Computed values

Crystal; Case; Functional; Remark; Emission width at 0 K (electron capture at charge +2) [eV]
m-HfO2; F-vacancy pair (F_O–Vac_O), O sites: CN = 3 to Hf, d_avg = 2.08 Å, and CN = 3 to Hf, d_avg = 2.08 Å, M = 1 μB (q = +2), 0 μB (q = +1), metastable at q = +1; HSE06; "the pair isn't bound at some charges; such values missed their lab check"; 0.46